## CdHg6ZnSe8 (space group P-42m), neutral Se-on-Hg antisite (site 3 of 3), 32-atom cell
r2SCAN results
average outward movement of the atoms coordinating the defect site: 0.006 Å
maximum atomic displacement in the host lattice: 0.394 Å

## In6GaAlN8 (space group Pm), neutral N vacancy (site 6 of 8), 32-atom cell
r2SCAN results
average outward movement of the atoms coordinating the defect site: -0.071 Å
maximum atomic displacement in the host lattice: 0.097 Å

## HfAlC2 (space group P4/mmm), neutral carbon monovacancy (next to 4 Al and 2 Hf), 32-atom cell
r2SCAN results
average outward movement of the atoms coordinating the defect site: 0.233 Å
maximum atomic displacement in the host lattice: 0.280 Å

## Au2AgIn2Sn (space group P-4m2), neutral indium-on-silver antisite defect, 24-atom cell
r2SCAN results
average outward movement of the atoms coordinating the defect site: 0.033 Å
maximum atomic displacement in the host lattice: 0.150 Å

## Cu7GaAl4 (space group P-1), neutral aluminum monovacancy (next to 3 Al, 8 Cu and 1 Ga), 24-atom cell
r2SCAN results
average outward movement of the atoms coordinating the defect site: -0.037 Å
maximum atomic displacement in the host lattice: 0.258 Å

## Ca3Mg2Ag (space group P4/mmm), neutral calcium monovacancy (13-fold site), 24-atom cell
r2SCAN results
average outward movement of the atoms coordinating the defect site: -0.154 Å
maximum atomic displacement in the host lattice: 1.689 Å

## La5ZnPb3 (space group P63/mcm), neutral zinc monovacancy, 36-atom cell
r2SCAN results
average outward movement of the atoms coordinating the defect site: -0.007 Å
maximum atomic displacement in the host lattice: 0.363 Å

## Sr2CoNbO6 (space group Fm-3m), neutral strontium monovacancy, 40-atom cell
r2SCAN results
average outward movement of the atoms coordinating the defect site: 0.077 Å
maximum atomic displacement in the host lattice: 0.145 Å

## AlB2-type ScZn2, neutral scandium monovacancy, 36-atom cell
r2SCAN results
average outward movement of the atoms coordinating the defect site: -0.017 Å
maximum atomic displacement in the host lattice: 0.060 Å

## Ta5As2P3 (space group P-6m2), neutral phosphorus monovacancy (site 2 of 2), 30-atom cell
r2SCAN results
average outward movement of the atoms coordinating the defect site: 0.002 Å
maximum atomic displacement in the host lattice: 0.042 Å

## Sn3Si13 (space group Cm), neutral tin-on-silicon antisite defect (site 3 of 13), 48-atom cell
PBEsol results
average outward movement of the atoms coordinating the defect site: 0.171 Å
maximum atomic displacement in the host lattice: 0.203 Å

## GeSi7 (space group R3m), neutral silicon-on-germanium antisite defect (site 1 of 2), 48-atom cell
r2SCAN results
average outward movement of the atoms coordinating the defect site: -0.033 Å
maximum atomic displacement in the host lattice: 0.034 Å

## Pt2Pd5Al (space group Pbam), neutral Pd-on-Al antisite, 32-atom cell
r2SCAN results
average outward movement of the atoms coordinating the defect site: 0.031 Å
maximum atomic displacement in the host lattice: 0.058 Å

## Hf5ZrC3N3 (space group Amm2), neutral carbon-on-nitrogen antisite defect (next to 5 Hf and 1 Zr), 24-atom cell
r2SCAN results
average outward movement of the atoms coordinating the defect site: -0.020 Å
maximum atomic displacement in the host lattice: 0.027 Å

## AgS2 (space group P2/c), neutral sulfur monovacancy (site 1 of 2), 24-atom cell
r2SCAN results
average outward movement of the atoms coordinating the defect site: -0.386 Å
maximum atomic displacement in the host lattice: 1.619 Å

## Ga6NP2As3 (space group C2), neutral gallium-on-arsenic antisite defect (site 1 of 3), 36-atom cell
PBEsol results
average outward movement of the atoms coordinating the defect site: 0.006 Å
maximum atomic displacement in the host lattice: 0.155 Å

## In3AsSb2 (space group Cm), neutral As-on-Sb antisite (next to 5 In and 1 Sb), 24-atom cell
PBEsol results
average outward movement of the atoms coordinating the defect site: -0.064 Å
maximum atomic displacement in the host lattice: 0.243 Å

## CoPtNi6 (space group P4/mmm), neutral platinum-on-cobalt antisite defect, 32-atom cell
PBEsol results
average outward movement of the atoms coordinating the defect site: 0.053 Å
maximum atomic displacement in the host lattice: 0.057 Å

## Pd3Te4 (space group C2/m), neutral Te vacancy (4-fold site), 28-atom cell
r2SCAN results
average outward movement of the atoms coordinating the defect site: 0.114 Å
maximum atomic displacement in the host lattice: 0.230 Å

## BaCa2As2O8 (space group R-3), neutral As vacancy, 26-atom cell
r2SCAN results
remark: doubtful: the cell, or its vacuum, may be too small for this result
average outward movement of the atoms coordinating the defect site: 0.746 Å
maximum atomic displacement in the host lattice: 1.309 Å

## Mg2ZnGa9 (space group P4/mmm), neutral magnesium monovacancy, 24-atom cell
r2SCAN results
average outward movement of the atoms coordinating the defect site: -0.095 Å
maximum atomic displacement in the host lattice: 0.295 Å

## GaAl2P2As (space group Cm), neutral phosphorus monovacancy (next to 2 Al and 2 Ga), 36-atom cell
r2SCAN results
average outward movement of the atoms coordinating the defect site: -0.180 Å
maximum atomic displacement in the host lattice: 0.340 Å

## Sr3Zr2RuO9 (space group P4/mmm), neutral oxygen monovacancy (site 2 of 4), 30-atom cell
r2SCAN results
average outward movement of the atoms coordinating the defect site: 0.144 Å
maximum atomic displacement in the host lattice: 0.313 Å

## Ti8Ru3Pd (space group P4/mmm), neutral ruthenium monovacancy (site 2 of 2), 48-atom cell
r2SCAN results
average outward movement of the atoms coordinating the defect site: -0.009 Å
maximum atomic displacement in the host lattice: 0.082 Å